Calculated properties

GaZn2Nb [P4/mmm] by PET-OMat-S (machine-learned potential) -> G_Hill 74.01 GPa, aggregate Young's modulus Y (VRH) 184.4 GPa, elastic stiffness coefficient c11 214.5 GPa, elastic stiffness coefficient c12 81.77 GPa, elastic stiffness coefficient c13 75.21 GPa, elastic stiffness coefficient c33 196.0 GPa
ReWTa2P4 [P-6m2] by SevenNet-l3i5 (machine-learned potential) -> G_Hill 91.34 GPa, aggregate Young's modulus Y (VRH) 242.7 GPa, elastic stiffness coefficient c11 289.6 GPa, elastic stiffness coefficient c12 154.0 GPa, elastic stiffness coefficient c13 223.0 GPa, elastic stiffness coefficient c33 475.5 GPa
Al2Mo3W3C4 [P3m1] by PET-MAD-S 1.6 (machine-learned potential) -> G_Hill 99.53 GPa, aggregate Young's modulus Y (VRH) 260.1 GPa, elastic stiffness coefficient c11 314.4 GPa, elastic stiffness coefficient c12 141.3 GPa, elastic stiffness coefficient c13 183.9 GPa, elastic stiffness coefficient c33 403.4 GPa
Ti2TaHfN4 [Pmm2] by PET-MAD-S 1.6 (machine-learned potential) -> G_Hill 193.4 GPa, aggregate Young's modulus Y (VRH) 456.7 GPa, polycrystalline Poisson's ratio ν (Hill average) 0.180, polycrystalline longitudinal sound velocity 6.921 km s⁻¹, polycrystalline transverse sound velocity 4.322 km s⁻¹, θD from the mean sound velocity 652.7 K
Zn3Hg4CdSe8 [R3m] by PET-OMat-S (machine-learned potential) -> G_Hill 18.16 GPa, aggregate Young's modulus Y (VRH) 48.12 GPa, elastic stiffness coefficient c11 72.08 GPa, elastic stiffness coefficient c12 31.73 GPa, elastic stiffness coefficient c13 30.35 GPa, elastic stiffness coefficient c33 84.78 GPa
SnAg2Co3 [C2/m] by PET-OMat-S (machine-learned potential) -> G_Hill 28.84 GPa, aggregate Young's modulus Y (VRH) 79.22 GPa, polycrystalline Poisson's ratio ν (Hill average) 0.373, polycrystalline longitudinal sound velocity 3.921 km s⁻¹, polycrystalline transverse sound velocity 1.763 km s⁻¹, θD from the mean sound velocity 238.7 K
Al3NiIrRu [P3m1] by PET-OMat-S (machine-learned potential) -> G_Hill 89.39 GPa, aggregate Young's modulus Y (VRH) 232.3 GPa, elastic stiffness coefficient c11 330.7 GPa, elastic stiffness coefficient c12 132.4 GPa, elastic stiffness coefficient c13 113.9 GPa, elastic stiffness coefficient c33 354.3 GPa
SnAg2MgS4 [P-42m] by PET-OMat-S (machine-learned potential) -> G_Hill 16.20 GPa, aggregate Young's modulus Y (VRH) 43.98 GPa, elastic stiffness coefficient c11 63.08 GPa, elastic stiffness coefficient c12 46.04 GPa, elastic stiffness coefficient c13 44.31 GPa, elastic stiffness coefficient c33 66.55 GPa
Zn2AuMg3 [P4/mmm] by PET-MAD-S 1.6 (machine-learned potential) -> G_Hill 28.81 GPa, aggregate Young's modulus Y (VRH) 74.80 GPa, elastic stiffness coefficient c11 75.61 GPa, elastic stiffness coefficient c12 57.57 GPa, elastic stiffness coefficient c13 52.57 GPa, elastic stiffness coefficient c33 79.29 GPa
Co2La2I [P-6m2] by MACE-MPA-0 (machine-learned potential) -> G_Hill 17.02 GPa, aggregate Young's modulus Y (VRH) 45.56 GPa, elastic stiffness coefficient c11 73.40 GPa, elastic stiffness coefficient c12 48.54 GPa, elastic stiffness coefficient c13 23.37 GPa, elastic stiffness coefficient c33 86.83 GPa
Pd3ScZn2 [P4/mmm] by PET-OMAD-S (machine-learned potential) -> G_Hill 32.10 GPa, aggregate Young's modulus Y (VRH) 89.23 GPa, elastic stiffness coefficient c11 147.1 GPa, elastic stiffness coefficient c12 139.8 GPa, elastic stiffness coefficient c13 108.7 GPa, elastic stiffness coefficient c33 212.1 GPa
CaAl2Si2O8 [P-3] by MACE-MPA-0 (machine-learned potential) -> G_Hill 45.24 GPa, aggregate Young's modulus Y (VRH) 117.0 GPa, elastic stiffness coefficient c11 181.9 GPa, elastic stiffness coefficient c12 75.30 GPa, elastic stiffness coefficient c13 48.35 GPa, elastic stiffness coefficient c33 149.5 GPa; vs measured: CaAl2Si2O8 (Ca-feldspar, P-1): Young's modulus = 99 GPa; CaAl2Si2O8 (anorthite, P-1): shear modulus = 40 GPa (298 K, average over crystal directions)
Zr4TeSe7 [P3m1] by rVV10 -> G_Hill 21.02 GPa, aggregate Young's modulus Y (VRH) 52.03 GPa, maximum zone-centre phonon frequency ω_max of the modelled cell 237.5 cm-1, mixing energy relative to ZrTe2 and ZrSe2 in the P-3m1 structure 5.376 meV/atom, polycrystalline Poisson's ratio ν (Hill average) 0.238
Zn3GaHf2 [R-3m] by PET-OMAD-S (machine-learned potential) -> G_Hill 74.84 GPa, aggregate Young's modulus Y (VRH) 185.8 GPa, elastic stiffness coefficient c11 221.1 GPa, elastic stiffness coefficient c12 73.71 GPa, elastic stiffness coefficient c13 70.39 GPa, elastic stiffness coefficient c33 205.4 GPa
Li4Cs4PoTe3 [I4mm] by PBEsol -> G_Hill 9.43 GPa, aggregate Young's modulus Y (VRH) 23.82 GPa, elastic stiffness coefficient c11 37.91 GPa, elastic stiffness coefficient c12 2.59 GPa, elastic stiffness coefficient c13 11.12 GPa
W3Mo3Al2 [R32] by PET-OMAD-S (machine-learned potential) -> G_Hill 131.4 GPa, aggregate Young's modulus Y (VRH) 332.9 GPa, elastic stiffness coefficient c11 404.7 GPa, elastic stiffness coefficient c12 144.2 GPa, elastic stiffness coefficient c13 162.9 GPa, elastic stiffness coefficient c33 385.9 GPa
Mn3HgTe4 [P1] by PBEsol -> G_Hill 10.49 GPa, aggregate Young's modulus Y (VRH) 29.01 GPa, maximum local spin moment 4.185 μB, polycrystalline Poisson's ratio ν (Hill average) 0.384, polycrystalline longitudinal sound velocity 3.038 km s⁻¹, polycrystalline transverse sound velocity 1.320 km s⁻¹
SrSb2SnO6 [R3] by PBEsol -> G_Hill 18.50 GPa, aggregate Young's modulus Y (VRH) 45.37 GPa, elastic stiffness coefficient c11 97.72 GPa, elastic stiffness coefficient c12 58.34 GPa, elastic stiffness coefficient c13 4.62 GPa, elastic stiffness coefficient c33 18.76 GPa
SnRhIrTi [I-4m2] by SevenNet-0 (machine-learned potential) -> G_Hill 35.35 GPa, aggregate Young's modulus Y (VRH) 99.52 GPa, elastic stiffness coefficient c11 210.6 GPa, elastic stiffness coefficient c12 137.7 GPa, elastic stiffness coefficient c13 177.9 GPa, elastic stiffness coefficient c33 262.0 GPa
Lu3YBa4O10 [C2] by MACE-MPA-0 (machine-learned potential) -> G_Hill 41.13 GPa, aggregate Young's modulus Y (VRH) 107.3 GPa, maximum zone-centre phonon frequency ω_max of the modelled cell 631.8 cm-1, mixing energy relative to Ba2Lu2O5 and Ba2Y2O5 in the Ima2 structure 0.704 meV/atom, polycrystalline Poisson's ratio ν (Hill average) 0.304, polycrystalline longitudinal sound velocity 4.699 km s⁻¹
PtTiSi [Pnma] by PBEsol -> G_Hill 104.9 GPa, aggregate Young's modulus Y (VRH) 268.9 GPa, polycrystalline Poisson's ratio ν (Hill average) 0.282, polycrystalline longitudinal sound velocity 5.789 km s⁻¹, polycrystalline transverse sound velocity 3.188 km s⁻¹, θD from the mean sound velocity 433.4 K
ZnCu2GeSeS3 [Cm] by PBEsol -> G_Hill 34.03 GPa, aggregate Young's modulus Y (VRH) 89.61 GPa, maximum zone-centre phonon frequency ω_max of the modelled cell 357.4 cm-1, mixing energy relative to Cu2ZnGeSe4 and Cu2ZnGeS4 in the I-42m structure 4.095 meV/atom, polycrystalline Poisson's ratio ν (Hill average) 0.317, polycrystalline longitudinal sound velocity 5.125 km s⁻¹
GaNi2Zr3 [P4/mmm] by PET-OMat-S (machine-learned potential) -> G_Hill 31.14 GPa, aggregate Young's modulus Y (VRH) 85.91 GPa, elastic stiffness coefficient c11 144.3 GPa, elastic stiffness coefficient c12 106.8 GPa, elastic stiffness coefficient c13 102.0 GPa, elastic stiffness coefficient c33 158.5 GPa
Hf3Te2Se [R32] by LDA -> G_Hill 72.04 GPa, aggregate Young's modulus Y (VRH) 181.6 GPa, elastic stiffness coefficient c11 176.4 GPa, elastic stiffness coefficient c12 76.53 GPa, elastic stiffness coefficient c13 106.2 GPa, elastic stiffness coefficient c33 229.7 GPa
Ti2HfSiC4 [P3m1] by PBEsol -> G_Hill 56.39 GPa, aggregate Young's modulus Y (VRH) 152.5 GPa, elastic stiffness coefficient c11 273.5 GPa, elastic stiffness coefficient c12 133.7 GPa, elastic stiffness coefficient c13 134.2 GPa
Cd5SSe4 [I-4m2] by Stillinger-Weber (force field) -> G_Hill 33.00 GPa, aggregate Young's modulus Y (VRH) 82.48 GPa, elastic stiffness coefficient c11 101.5 GPa, elastic stiffness coefficient c12 26.37 GPa, elastic stiffness coefficient c13 36.93 GPa, elastic stiffness coefficient c33 91.12 GPa
AlIn2Sb3 [I-4m2] by PET-OMAD-S (machine-learned potential) -> G_Hill 23.26 GPa, aggregate Young's modulus Y (VRH) 59.70 GPa, elastic stiffness coefficient c11 81.52 GPa, elastic stiffness coefficient c12 21.10 GPa, elastic stiffness coefficient c13 35.85 GPa, elastic stiffness coefficient c33 64.28 GPa
BiZnTi [I4/mmm] by PET-OMat-S (machine-learned potential) -> G_Hill 22.09 GPa, aggregate Young's modulus Y (VRH) 59.04 GPa, elastic stiffness coefficient c11 97.05 GPa, elastic stiffness coefficient c12 50.61 GPa, elastic stiffness coefficient c13 39.96 GPa, elastic stiffness coefficient c33 88.00 GPa
In4AlGaP2As4 [Cm] by SevenNet-l3i5+D3(BJ) (machine-learned potential) -> G_Hill 29.09 GPa, aggregate Young's modulus Y (VRH) 75.17 GPa, maximum zone-centre phonon frequency ω_max of the modelled cell 342.4 cm-1, mixing energy relative to In2AlPAs2 and In2GaPAs2 in the P3m1 structure -0.969 meV/atom, polycrystalline Poisson's ratio ν (Hill average) 0.292, Vickers hardness HV from an empirical formula 4.393 GPa
ScPd2In2 [P-3m1] by PET-OMAD-S (machine-learned potential) -> G_Hill 42.14 GPa, aggregate Young's modulus Y (VRH) 111.2 GPa, elastic stiffness coefficient c11 151.3 GPa, elastic stiffness coefficient c12 76.75 GPa, elastic stiffness coefficient c13 64.58 GPa, elastic stiffness coefficient c33 221.8 GPa
ZnCdRb2F6 [Fm-3m] by GAM -> G_Hill 28.09 GPa, aggregate Young's modulus Y (VRH) 73.19 GPa, elastic stiffness coefficient c11 105.5 GPa, elastic stiffness coefficient c12 39.97 GPa, elastic stiffness coefficient c44 25.36 GPa, polycrystalline Poisson's ratio ν (Hill average) 0.303
ZnCd2BeSe4 [R3m] by PET-OMAD-S (machine-learned potential) -> G_Hill 20.70 GPa, aggregate Young's modulus Y (VRH) 55.43 GPa, elastic stiffness coefficient c11 82.54 GPa, elastic stiffness coefficient c12 39.95 GPa, elastic stiffness coefficient c13 40.26 GPa, elastic stiffness coefficient c33 116.8 GPa